wet-etch scission of the Si-Si bond of the Si-rich SiN_x model cluster Si(NH₂)₃-SiH₃ by HF₂⁻, 3 further explicit waters, etchant at 1 mol/L, associative path | ωB97M-V/SMD//B3LYP-D4 (remark: this method missed its lab check; probably overstates the barrier, as another protonated group would leave first; a lower path may exist) | ΔG‡(25 °C, largest rise from reactants or any earlier minimum) 62.1 kJ mol⁻¹ | per-bond log10 TST rate (rate in s⁻¹) for 1 M etchant at T = 25 °C 1.9 | decimal logarithm of the second-order Eyring rate coefficient per bond in dm³ mol⁻¹ s⁻¹ at 25 °C and infinite dilution 5.9
clean (001)-oriented monoclinic HfO₂ surface, surface O atom (bonded to 2 Hf, and to Si of the adsorbate; level with the adsorbate-free surface's top heavy atom) beside reacted SiH3(NiPr2) (split into C6H16NSi (on Hf and O) and H (on Hf)), coverage 0.95 per nm² | r²SCAN on r²SCAN+rVV10 geometries (remark: the surface is metastable, as it has a lower form; other products may be lower) | ground-state Bader charge of O -1.51 e | final-state partial charge on O from Bader analysis, including the charge of the core hole -0.90 e
ZnEt2 adsorbed on fluorinated anatase TiO2(001), with 4.7 terminal F per nm², coverage 0.78 per nm², intact | r²SCAN+rVV10 (remark: the real surface's reconstruction is left out) | adsorption-induced deformation energy of the surface 1.05 eV | molecular deformation energy on adsorption 0.69 eV | interaction energy between the distorted adsorbate and distorted surface -2.60 eV | adsorption energy contribution from nonlocal vdW correlation -0.55 eV
germanium (Ge) in Fd3̄m, cubic, ordered alloy with Si on 1 of 32 Ge sites, neutral Ge31Si cell of symmetry I-43m, in tension along [111], other stresses relaxed | r2SCAN meta-GGA | length of the most stretched Ge–Ge bond at 12.5% tensile strain 2.718 Å | length of the most stretched Ge–Ge bond at 15% tensile strain 2.786 Å | length of the most stretched Ge–Ge bond at 17.5% tensile strain 2.870 Å | length of the most stretched Ge–Ge bond at 20% tensile strain 2.953 Å
reaction cyclo[CCCCHCHCH]* → CCHCHCHCC* on Si/Ti-terminated C54-TiSi2(131) (axes a < b < c) | RPBE//rev-vdW-DF2 | activation energy from the adsorbed reactant 1.43 eV
reaction (CH3)2NNH2* → N(CH3)2* + NH2* on Ru(0001) precovered with 1.3 dmpd per nm², 1.59 nm² cell, dmpd: 2,4-dimethylpentadienyl | r²SCAN+rVV10//rev-vdW-DF2 (remark: the same calculation in rev-vdW-DF2 missed its lab check on clean surfaces' barriers) | activation energy from the adsorbed reactant 0.46 eV
Ga–O bond cleavage in Ga(OH)F(H₂O)-OGa(OH)₂(H₂O) (a cluster model of Ga₂O₃) by HF together with H₃O⁺ in aqueous solution, 3 further explicit waters, etchant at 1 mol/L, its parts already together, a path on which the metal first binds the new group | r²SCAN-D4/SMD//B3LYP-D4 (remark: this method missed its lab check; the metal has fewer neighbors than in many solids, so may react far more easily than its film; the metal may hold too few waters; ωB97M-V's barriers on metals are below measured ones; forms with a further bridge, which can be much lower, were left out) | ΔG‡(25 °C, largest rise from reactants or any earlier minimum) 30.8 kJ mol⁻¹ | log10 of the per-bond transition state theory rate in s⁻¹ at 25 °C with 1 M preformed etchant complex 7.4
amorphous In-Zn mixed oxide with a molar In-to-Zn ratio of 5:1, O atom (bonded to 3 In and 1 Zn; 2.88 Å from the defect) at interstitial H (charge -1; as a hydroxyl; nearest metals In at 2.4 Å, Zn at 2.5 Å, In at 2.7 Å, In at 2.9 Å and In at 2.9 Å) | HSE06 on r²SCAN geometries (remark: such values missed their lab check; a learned potential made the glass; it may ionize in a larger cell; metals trap two of the electrons, and in HSE06 such forms are almost never as stable as charge +1) | C_Q(¹⁷O) -3.04 MHz
m-zirconia, V_O-Sc_Zr complex, charge +2, spin 1/2, on the O site with 3 Zr at a mean 2.09 Å, about C1 symmetry, nucleus: Zr with 7 O at 2.03 to 2.27 Å, 2.22 Å from the atom with the most spin | PBEsol on HSE06 geometries | atomic spin population (Voronoi partitioning) -0.008 electrons
HCl-adsorbed Cu₂O(111) (surface density 0.8 HCl nm⁻², no preadsorbed species), 1.24 nm² cell | RPBE//r²SCAN+rVV10 (remark: a rebuilt layer, which a real surface needn't reach; its electronic state is in doubt) | ΔV_vac relative to the unmodified surface, referenced to the bulk-like potential in the slab interior 0.08 eV
polar orthorhombic (Pca21) HfO₂ with La on 6.25% of the cation sites and W on 3.12% of the cation sites, stress-free, one quasi-random Hf29La2WO64 cell, single domain, axis 1 the long one and 3 along the polarization as counted from fluorite | r2SCAN meta-GGA (remark: not checked against measurements) | piezoelectric coefficient d33 -2.0 pm/V | piezoelectric coefficient d31 -6.9 pm/V | piezoelectric coefficient d32 -1.4 pm/V | piezoelectric coefficient d15 -4.7 pm/V | piezoelectric coefficient d24 6.3 pm/V | effective d33,f of a film clamped by its substrate, along c -4.14 pm/V
reaction Zr(cyclo[CCHCHCHCH])(N(CH3)2)3* → Zr(N(CH3)2)3* + cyclo[CCHCHCHCH]* on Al-terminated D023-ZrAl3(110) | harmonic transition-state theory on rev-vdW-DF2 (remark: this method missed its lab check on barriers) | log10 of the forward rate coefficient in s⁻¹ at 200 °C 4.9 | log10 of the forward rate coefficient in s⁻¹ at 300 °C 6.2 | log10 of the forward rate coefficient in s⁻¹ at 400 °C 7.1 | log10 of the reverse rate constant in s⁻¹ at 300 °C, per site at unit coverages 5.7